DFT results

According to rev-vdW-DF2, TaS5 (tantalum sulfide) (space group P2_1/m, monoclinic) has a barrier height for layer gliding of 4.44 meV/Å² and an interlayer sliding barrier (at the harder gap if there are two) of 4.44 meV/Å².
At the DFT-r2SCAN level, Y2Ir3Al (space group R-3m) shows a ρ_calc of 12.14 g cm⁻³, a formation energy with respect to competing phases of -20 meV atom⁻¹, a cohesive energy E_c of 6.52 eV/atom and a DOS at the Fermi level of 0.47 per eV per atom.
At the r2SCAN+rVV10 level, a neutral vacancy on the Ag sublattice in Ag2SnTe2Se (space group Cmc2_1, orthorhombic) (Ag-rich chemical potentials) shows a formation energy of 0.35 eV.
According to r2SCAN+U, Ca3Co16GaO32 (space group P1) has a bulk modulus K of 110 GPa.
According to HSE06, as a correction to r2SCAN, the (100) face of double perovskite Sr2AlTaO6 (remark: from the mean of two faces 2.2 eV apart; about 0.6 eV more on a face of like energy) has an EA (HSE06) of 0.64 eV and a HSE06 E_vac − E_VBM at the most stable surface of 5.91 eV.
At the r2SCAN+rVV10 level, US2O9 (space group P-1, triclinic) shows a total magnetic moment per atom of 0.00 μ_B/atom.
At the r2SCAN+rVV10 level, PbPd3P16F48 (space group I-4m2, tetragonal) shows a formation energy from the elements of -2.38 eV/atom.
According to DFT-PBEsol, the (211) surface of Heusler Ni2TiGa (space group Fm-3m) (no spin) has a γ_surf of 2.24 J/m^2.